Simulation summary

1. Cd5S2SeTe2 (space group Cm), (010) surface, 4.3 Å film: DFT-LDA ionization potential 5.87 eV
2. IrRhAl₂(110) (space group Fm-3m, cubic), 8.4 Å thick film: HSE06 hybrid DFT computed electronic band gap 0.00 eV
3. HgZn₂S₃ (space group P2₁, monoclinic): HSE06 hybrid DFT E_f -0.71 eV atom⁻¹
4. Co₅Ni₆Cu (space group Cmmm, orthorhombic), gallium at the cobalt position (Ga_Co) (site 2 of 3), site fraction 1/15: GGA-PBEsol density of states within about 0.4 eV of the Fermi energy 1.099 states/eV per atom, spin polarisation of the electronic states near the Fermi level -66.26 %, cell spin magnetic moment 34 μB, maximum local spin moment 1.749 μB